With PBE0-D3(BJ), we obtain for the gas-phase reaction TiCl3(NEt2) → TiCl2(NEt2) + Cl a Ti-Cl bond length to the leaving ligand in the reactant of 2.210 Å, a total Mayer-Wiberg bond order to the leaving ligand of 0.93, a relaxed force constant of the breaking bond of 227 N/m, a q_Bader(LG), reactant (LG = leaving group) of -0.60 e and an electronic dissociation energy with fragments kept at their geometries in the reactant of 440 kJ mol⁻¹. With PBE0-D3(BJ), we obtain for the gas-phase reaction TiCl(NH2)3 → Ti(NH2)3 + Cl a Ti-Cl bond length to the leaving ligand in the reactant of 2.238 Å, a total Mayer-Wiberg bond order to the leaving ligand of 0.84, a relaxed force constant of the breaking bond of 209 N/m, a q_Bader(LG), reactant (LG = leaving group) of -0.66 e and an electronic dissociation energy with fragments kept at their geometries in the reactant of 491 kJ mol⁻¹. With PBE0-D3(BJ), we obtain for the gas-phase reaction TiCl2(OH)2 → TiCl(OH)2 + Cl a Ti-Cl bond length to the leaving ligand in the reactant of 2.200 Å, a total Mayer-Wiberg bond order to the leaving ligand of 0.96, a relaxed force constant of the breaking bond of 239 N/m, a q_Bader(LG), reactant (LG = leaving group) of -0.59 e and an electronic dissociation energy with fragments kept at their geometries in the reactant of 440 kJ mol⁻¹. Calculations on the gas-phase reaction TiCl3(NMe2) → TiCl2(NMe2) + Cl with PBE0-D3(BJ) yield a Ti-Cl bond length to the leaving ligand in the reactant of 2.204 Å, a total Mayer-Wiberg bond order to the leaving ligand of 0.94, a relaxed force constant of the breaking bond of 232 N/m, a q_Bader(LG), reactant (LG = leaving group) of -0.59 e and an electronic dissociation energy with fragments kept at their geometries in the reactant of 437 kJ mol⁻¹.